Simulation summary

Calculations on HfSnSi2O8 (I-4m2) with HSE06@PBE yield a computed direct band gap of 4.758 eV.